At the r2SCAN-D4//ωB97X-D3(BJ) level, the vapor-phase exchange reaction of TaI5 with SiH3N(CH3)2 yielding Ta(N(CH3)2)I4 and SiH3I (remark: not checked against measurements) shows an enthalpic barrier at 298 K from infinitely separated reactants along the singlet reaction path of 49.2 kJ/mol.

According to PW6B95-D3(BJ)//ωB97X-D3(BJ), the abstraction reaction AlH(CH3)2 + CH3 → Al(CH3)2 + CH4 in the gas phase (remark: the same calculation in ωB97M-V missed its lab check on activation energies) has an activation enthalpy at 298 K relative to the separated reactants on the doublet surface of -1.4 kJ/mol.

According to ωB97M(2)//PBE0-D3(BJ), the gas-phase reaction RhCp(C2H4)2 + NH3 → Rh(NH2)(C2H4)2 + CpH (remark: not checked against measurements; the saddle lies below the separated products; the barrier from the reactants' complex may be much higher) has an apparent enthalpy barrier of the single step at 298 K, relative to infinitely separated reactants of 177.7 kJ/mol.

According to r2SCAN-D4//PBE0-D3(BJ), the gas-phase reaction Rh(hfac)(chd) + H2 → RhH(chd) + Hhfac (chd: 1,3-cyclohexadiene, hfac: hexafluoroacetylacetonato) (remark: not checked against measurements; the saddle lies below the separated products; oxidative addition wasn't searched) has an apparent enthalpy barrier of the single step at 298 K, relative to infinitely separated reactants of 93.3 kJ/mol.

At the CCSD(T)//PBE0-D3(BJ) level, the gas-phase reaction Al(N(CH3)2)2(iPr-amd) → Al(CH3CH(CH2)NC(CH3)NCH(CH3)CH3)(N(CH3)2) + HN(CH3)2 (iPr-amd: N,N'-diisopropylacetamidinate) (remark: the same calculation in ωB97M-V missed its lab check on main-group barriers) shows a ΔH‡_298 (single step) of 215.7 kJ/mol.

According to r2SCAN-D4//PBE0-D3(BJ), the gas-phase reaction TaHCl4 → TaCl3 + HCl (remark: not checked against measurements; the saddle lies below the separated products; the program warned about an electronic state) has a ΔH^‡(298 K), single step of 242.8 kJ/mol.

According to optB88-vdW//PBE0-D3(BJ), the gas-phase reaction NHCHCHNH → NHCHCN + H2 (remark: the same calculation in ωB97M-V missed its lab check on main-group barriers) has a ΔH‡_298 (single step) of 371.3 kJ/mol.

At the ωB97M-V//ωB97X-D3(BJ) level, the gas-phase reaction Ru(tmm)(CO)2 + Si(OH)(CH3)(OSiH3)2 → RuH(OSi(CH3)(OSiH3)2)(tmm)(CO)2 (second reactant: a molecular model of a silanol beside a methyl; surface modeled: a low-k organosilicate; tmm: trimethylenemethane) (remark: not checked against measurements; the saddle lies below the product) shows an enthalpic barrier at 298 K from infinitely separated reactants along the singlet reaction path of 69.5 kJ/mol.

At the r2SCAN-D4//PBE0-D3(BJ) level, the gas-phase reaction GaBr3 + H2S → GaBr2(SH) + HBr (remark: not checked against measurements; the saddle lies below the separated products; the barrier from the reactants' complex may be much higher) shows an apparent enthalpy barrier of the single step at 298 K, relative to infinitely separated reactants of 6.4 kJ/mol.

At the ωB97M-V level, the gas-phase reaction SiH3Br → SiH2 + HBr (remark: this method missed its lab check on main-group barriers; the saddle lies below the separated products) shows a ΔH‡_298 (single step) of 288.3 kJ/mol and an Eyring activation entropy at 298 K and 1 bar (single step) of 21 J/(mol K).

At the PBE0-D3(BJ) level, the gas-phase reaction Ga(NEtMe)3 → GaH(NEtMe)2 + MeN=CHMe (remark: not checked against measurements) shows a ΔH^‡(298 K), single step of 156.3 kJ/mol and an entropy change from reactants to transition state at 298 K and 1 bar, one step of -15 J/(mol K).

According to CCSD(T)//PBE0-D3(BJ), the gas-phase reaction Si(NHEt)(OMe)3 → Si(NH2)(OMe)3 + C2H4 (remark: not checked against measurements) has a ΔH^‡(298 K), single step of 298.1 kJ/mol.

According to CCSD(T)//PBE0-D3(BJ), the gas-phase reaction Sn(iPr)4 → SnH(iPr)3 + propene (remark: not checked against measurements) has a ΔH^‡(298 K), single step of 314.1 kJ/mol.

According to r2SCAN-D4//ωB97X-D3(BJ), the gas-phase oxidative addition Rh(Me-amd)(CO)2 + NH3 → RhH(Me-amd)(NH2)(CO)2 (Me-amd: N,N'-dimethylacetamidinate) (remark: the same calculation in ωB97M-V missed its lab check on activation energies) has an enthalpic barrier at 298 K from infinitely separated reactants along the singlet reaction path of 150.7 kJ/mol.

At the PW6B95-D3(BJ)//ωB97X-D3(BJ) level, the gas-phase reaction HfCp2Cl2 + Si(OH)2(OSiH3)2 → Hf(OSi(OH)(OSiH3)2)CpCl2 + CpH (second reactant: a molecular model of a geminal silanol; surface modeled: silica) (remark: not checked against measurements) shows an enthalpic barrier at 298 K from infinitely separated reactants along the singlet reaction path of 39.4 kJ/mol.

According to ωB97M-V//PBE0-D3(BJ), the gas-phase reaction IrCp(C2H4)2 + NH3 → Ir(NH2)(C2H4)2 + CpH (remark: not checked against measurements; the saddle lies below the separated products; the barrier from the reactants' complex may be much higher) has an apparent enthalpy barrier of the single step at 298 K, relative to infinitely separated reactants of 165.8 kJ/mol, a single-step Gibbs energy of the transition state relative to separated reactants at 298 K and 1 bar of 216 kJ/mol, a single-step Gibbs energy of the transition state relative to separated reactants at 500 K and 1 bar of 250 kJ/mol and a single-step Gibbs energy of the transition state relative to separated reactants at 700 K and 1 bar of 284 kJ/mol.